Computed values

* Cs₂GaP [I4̄, no. 82]: DFT-r2SCAN heat of formation -0.3 eV per atom
* AsCuO₄Zn [Pnma, no. 62]: r²SCAN+U incompressibility 124 GPa